Within LDA, Sn$_{\mathrm{Zr}}$ (site 1 of 2) in trigonal N$_6$NbTi$_3$Zr$_2$ (P3m1) (1/8 substitution) (remark: doubtful: it includes the strain energy of another functional's geometry) is found to have a ΔE$_{sub}$ of 6.80 eV.
V$_{\mathrm{Al}}^{×}$ (site 1 of 4) in monoclinic Al$_4$BaSe$_7$ (Pc) (24 atoms per supercell) was studied in vdW-DF2, where its total spin moment per cell equals 1.009 Bohr magnetons and its maximum local spin moment equals 0.339 Bohr magnetons.
Within rev-vdW-DF2, a 2D sheet of monoclinic NiPtS$_4$ (P2/m) (1-layer slab) is found to have a formation energy of -0.33 eV atom⁻¹.
Ba$_{\mathrm{La}}$ in tetragonal LaPPd$_5$ (P4/mmm) (1/4 substitution) was studied in r2SCAN+SOC, where its ΔE$_{sub}$ equals 1.92 eV.
Within PBEsol, a tetragonal AsAuO$_4$(100) slab (I-4) (15.1 Å slab) is found to have an electron affinity (EA) of 6.12 eV.
V$_{\mathrm{Zr}}^{×}$ in tetragonal CoPt$_3$Si$_4$Zr$_2$ (P-4m2) (40 atoms per supercell) was studied in PBEsol+DMFT, where its highest long-lived on-site d-electron moment in the paramagnetic (PM) phase equals 0.132 Bohr magnetons and its largest instantaneous d-shell magnetic moment equals 1.393 Bohr magnetons.
A neutral B interstitial in Ca2Cu3ZnGe4 (P-4m2) (30-atom cell) was studied in HSE06, where its mean density of states in a window of roughly ±0.4 eV centred on E$_F$ equals 0.269 states/eV per atom.
Within PET-OMat-S (machine-learned potential), monoclinic IrY$_8$Zn$_2$ (C2/m) is found to have an atomic volume of 26.6 Å³ per atom.